Simulation summary

[rev-vdW-DF2] single Sr atom on free-standing monolayer 1H-TaS2 with a single Ta vacancy, at the saddle point for penetration through the sheet (remark: the highest hop lies on one face, not in the crossing): deformation energy of the sheet = 0.71 eV